formula & space group & system & method & calculated Eg [eV] \\
\hline
CsLi3Ta4O12 & Im-3 & - & DFT (LDA) & 2.34 \\
AgPt6Sc & P4/mmm, no. 123 & +0.8% biaxial strain in the (001) plane & r2SCAN-L & 0.00 \\
Hf2MnRh & P4/mmm, no. 123 & - & DFT (LDA) & 0.00 \\
Ir3Si2 & P-3m1, no. 164 & -2% biaxial strain in the (0001) plane & HSE12s & 0.00 \\
C5Ti3W2 & R-3m, no. 166 & - & DFT (r2SCAN) & 0.00 \\
Sc4In3S & Cmmm & - & hybrid DFT (HSE06) & 0.00 \\
Mg2PbTe4Zn & Pm, no. 6 & on the lattice of Mg2HgZnTe4 & MN12-SX & 0.97 \\
IrIn2 & Fm-3m & - & hybrid DFT (HSE06) & 0.00 \\
B4NPSb2 & Pmm2, no. 25 & - & hybrid DFT (HSE06) & 0.00 \\
Ag5Pd3 & P2/m, no. 10 & - & HSE03 & 0.00 \\
Be2Si2P3Sb & C2 & - & sX-LDA & 1.04 \\
MgZnZr & P4/nmm, no. 129 & +4.5% shear strain between [100] and [001] & SOGGA11 & 0.00 \\
As2O5 & P63/mmc & - & HSE06+D3 & 3.21 \\
HfCrN & P4/nmm & +2% uniaxial strain along [001], other dimensions held & DFT (r2SCAN) & 0.00 \\
OPRuY & P4/nmm, no. 129 & +1% biaxial strain in the (001) plane & hybrid DFT (HSE06) & 0.00 \\
Cd4Se5Sn & R-3m, no. 166 & on the lattice of Cd4SnS5 & DFT (LDA) & 0.00 \\